Calculations on silicon at the arsenic position (SiAs) in NaCl-type yttrium monoarsenide (1 in 16) with r2SCAN yield a density of states within about 0.4 eV of the Fermi level of 0.187 states/eV per atom.
Calculations on a neutral vacant germanium site (VGe) (next to 1 Ge and 3 Si) in Sn₃Ge₂Si (space group #156) (24-atom cell) with PBEsol yield a mean outward shift of the defect site's first shell of neighbours of -0.571 Å and a largest shift of a host atom of 2.062 Å.
With LDA, we obtain for the (10-10) surface of SiGe₅C₆ (space group #157) (4.8 Å film) (remark: doubtful: it includes the strain energy of another functional's geometry) a surface energy of 1.51 J/m2.
Calculations on TaZr₃Si₂Ge₂ (space group #69) with PBE yield a mean distance from Ta to its 4 nearest neighbours of 2.718 Å.
With PBEsol, we obtain for the (010) surface of cerussite (lead(II) carbonate) (10.3 Å film) an ionization energy of 6.80 eV.
With revPBE, we obtain for gamma''-iron mononitride (remark: doubtful) a density of states within about 0.2 eV of the Fermi level of 0.681 states/eV per atom and a mean Fermi velocity of 3.553 10⁵ m/s.
Calculations on the (11-20) surface of rhombohedral Bi (space group R-3m) (13.7 Å film) with SevenNet-0 (machine-learned potential) yield a surface energy of 0.22 J/m2. Experimentally, Bi (phase not stated) has a mean surface energy of 0.501 J/m² (509 to 518 K).
Calculations on a neutral vacant sulfur site (VS) in a sheet of tantalum disulphide (36-atom cell, Ta-rich) with rev-vdW-DF2 (remark: doubtful: it includes the strain energy of another functional's geometry) yield a formation energy of 0.69 eV.
Calculations on scandium at the zirconium position (ScZr) (site 1 of 2) in ZrSiC₂ (space group #156) (1 in 8) with PBE (remark: doubtful: it includes the strain energy of another functional's geometry) yield a substitution energy of 0.79 eV.
Calculations on orthorhombic SnTi₃ with r2SCAN+rVV10 (remark: doubtful: it includes the strain energy of another functional's geometry) yield a formation energy of -0.35 eV/atom.
With PBEsol, we obtain for yttrium at the calcium position (YCa) (site 1 of 3) in CaZnO₂ (calcium zinc oxide) (space group #156) (1 in 12) a lattice constant a of 3.592 Å, a lattice constant c of 15.46 Å, a mean distance from the doped site to its 4 nearest neighbours of 2.134 Å and a change in volume per atom of 0.132 %.
Calculations on rock-salt manganous oxide with LDA (remark: not the ground state) yield a density of states within about 0.4 eV of the Fermi level of 0.486 states/eV per atom, a spin polarisation near the Fermi level of 25.84 % and a largest spin moment on one atom of 4.308 μB. Measurements on MnO (Fm-3m) find an ordered moment of 5 μB (for Mn, neutron diffraction).
With PBE, we obtain for the (11-20) surface of LiBiO3 (space group R-3c) (10.9 Å film) (remark: doubtful: the gap is so narrow that the bands may be crossed or inverted) a calculated band gap of 0.09 eV. As measured, bulk LiBiO3 (Pccn) has a band gap of 1.63 eV.
With PBE+D3(BJ), we obtain for t-elemental selenium a calculated widest gap near the Fermi level of 0.447 eV and a calculated gap between filled and empty levels of 0.447 eV. In the lab, it shows a band gap of 1.74 eV (hexagonal, 300 K, direct).
Calculations on the (100) surface of zinc tin trioxide (space group #12) (10.4 Å film) with PBE+D3 yield a calculated band gap of 1.61 eV. In the lab, ZnSnO3 (phase not stated) shows a band gap of 3.5 eV (1e+20 carriers per cm³).
Calculations on the (110) surface of TiFe (space group Pm-3m) (4.1 Å film) with LDA yield a density of states within about 0.2 eV of the Fermi level of 1.395 states/eV per atom.